At the r2SCAN level, Zn2AgZr2 (P4/mbm, #127) shows an absorption of a small sphere in water (400 to 700 nm) of 18 μm²/μm³ and an absorption of a small sphere in water (700 to 1350 nm) of 5.4 μm²/μm³.